Pd8CuSi2 (Immm)
functional: DFT-r2SCAN
⟨q_Bader⟩(Pd): -0.23 e
⟨q_Bader⟩(Cu): 0.26 e
⟨q_Bader⟩(Si): 0.79 e

Fr2AgAmCl6 (Fm-3m)
functional: r2SCAN+rVV10
density of states effective mass for electrons: 5.7 m₀
conduction band effective density of states Nc at 300 K: 3.4e+20 per cm³
E(next same-spin CB) − E(lowest CB): 0.01 eV
mh: 3.2 m₀
hole density-of-states effective mass: 4.0 m₀
Nv at 300 K: 2e+20 per cm³

FrK2Ho(PO4)2 (P-3m1)
functional: DFT-r2SCAN
V/N: 15.9 Å3/atom

Au6Zn12Sn (R-3m)
functional: DFT-r2SCAN
⟨q_Bader⟩(Au): -0.79 e
⟨q_Bader⟩(Zn): 0.38 e
⟨q_Bader⟩(Sn): 0.18 e

Zr4Mn2In5 (P2/m)
functional: DFT-r2SCAN
magnetization: 0.24 T
spin polarization at EF: -7 %

Ba2Pd6InSb (R-3m)
functional: DFT-r2SCAN
imaginary part of the dielectric constant due to interband transitions at 3 eV: 8.0
imaginary part of the dielectric constant due to interband transitions at 5 eV: 4.5

NiRhGa2 (P4/mmm)
functional: DFT-r2SCAN
unscreened intraband plasma energy: 5.19 eV
lowest bare plasma energy over all polarisations: 4.65 eV
lowest plasmon frequency: 18.91 eV
Q_LSP (−ε′/ε″) at 633 nm: 0.08
solar-weighted absorptance of an optically thick sample: 42 %
daylight transmittance of a 10 nm film: 36 %

Ba2IrAgZn6 (Fm-3m)
functional: DFT-r2SCAN
Fermi-level density of states: 0.34 per eV per atom